DFT results

| Compound | System | Functional | Remark | ΔEB(Ga 2p) with respect to the pristine-film Ga average [eV] |
|---|---|---|---|---|
| amorphous InGaZnO4 (cooled at 270 K/ps) | Ga atom (neighbours O at 1.82, 1.84, 1.86, 2.02 and 2.24 Å; nearest metal Zn at 2.99 Å; 2.67 Å from the defect) at interstitial H (charge +1; as a hydroxyl; nearest metals Zn at 2.6 Å, Ga at 2.7 Å, In at 2.7 Å, Zn at 2.7 Å and Zn at 2.8 Å) | LAK ΔSCF on r2SCAN geometries | not checked against measurements; a learned potential made the glass; without the cell's charged background, about 0.2 eV higher per unit of positive charge | 0.37 |